Calculated properties

formula  symmetry  system  functional  remark  result
InGa4AlSb6  P3m1  -  HISS+SOC  -  volume 29.4 Å³/atom
MgCd3Se4  P-43m  -  HSE06  doubtful: it includes the strain energy of another functional's geometry  energy of mixing from MgSe and CdSe in the F-43m structure 0.715 meV/atom
AlInP2  Cm  -  PBEsol  -  volume 22.7 Å³/atom
CaMgLuWO6  Cm  on the lattice of CaMgScWO6  HSE06  -  calculated band gap 0.00 eV
WMoTiC3  P-6  -  HSE06  without LO-TO splitting  top optical phonon 680 cm-1
Sc3Ti3W2Zn4  I4/mmm  -  r2SCAN  -  density 7.323 g/cm³; mean distance to the nearest neighbour 2.767 Å; lattice constant a 4.577 Å; lattice constant c 19.65 Å; mean distance from Ti to its 8 nearest neighbours 2.816 Å; mean distance from Sc to its 8 nearest neighbours 2.814 Å
Al7P2Bi3Sb2  R3m  -  HSE06  -  energy of formation -0.21 eV/atom
MgNbSb  P4/nmm  -  PBEsol  without LO-TO splitting  top optical phonon 253 cm-1